DFT results

According to HSE06 on r²SCAN+rVV10 geometries, layered h-Al0.67Sc0.33N (constrained flat) doped with 8.33 cat.% Mg and with O on 8.33% of the anion sites (stress-free, Al28Sc16Mg4N44O4 SQS supercell, one configuration) (remark: not checked against measurements) has an energy relative to the wurtzite phase of 65.8 meV per formula unit.
According to RPBE at r²SCAN's lattice, N on Si's site next to interstitial C in diamond cubic Si in Fd-3m (charge -1, C1 symmetry) has a mean distance from N to 3 Si neighbours (for the defect's N, 64-site cell, one k-point) of 1.783 Å and a mean distance from C to 4 Si neighbours (for the defect's C, 64-site cell, one k-point) of 1.984 Å.